1. CaCuO₂ [P4/mmm], Si incorporated on the Cu sublattice, site fraction 1/8: DFT (PBEsol) density of electronic states g(E) within roughly 0.4 eV on either side of the Fermi level 0.222 states/eV per atom
2. NbMoN2 [Pmma], neutral N vacancy (next to 2 Mo and 4 Nb), 32-atom cell: r²SCAN+D3(BJ) density of electronic states g(E) within roughly 0.4 eV on either side of the Fermi level 0.415 states/eV per atom
3. Y5Rh2Pd [Fmmm], neutral Rh interstitial, 32-atom cell: r²SCAN+rVV10 density of electronic states g(E) within roughly 0.4 eV on either side of the Fermi level 0.741 states/eV per atom
4. Pt₃Ge₂ [Cmcm], Re incorporated on the Pt sublattice (10-fold site), 16.7% Re doping: DFT-LDA density of electronic states g(E) within roughly 0.4 eV on either side of the Fermi level 0.501 states/eV per atom
5. FeGa [R3̄m]: HSE06 hybrid DFT density of electronic states g(E) within roughly 0.4 eV on either side of the Fermi level 0.324 states/eV per atom, spin polarisation in the vicinity of the Fermi level -20.56 %, max. atomic spin moment m_s 3.008 Bohr magnetons
6. V₆AlSn [Pm3̄], Cd incorporated on the Al sublattice, site fraction 1/4: HSE06 hybrid DFT density of electronic states g(E) within roughly 0.4 eV on either side of the Fermi level 0.792 states/eV per atom
7. NbMoSi₂C₄ [P3m1], Sb incorporated on the Si sublattice (site 1 of 2), site fraction 1/8: r²SCAN+SOC density of electronic states g(E) within roughly 0.4 eV on either side of the Fermi level 0.454 states/eV per atom
8. ordered Sn₀.₅Ge₂.₅C [P1], neutral Ge-on-C antisite defect (next to 4 Ge), simulation box of 32 atoms: DFT (PBEsol) density of electronic states g(E) within roughly 0.4 eV on either side of the Fermi level 0.066 states/eV per atom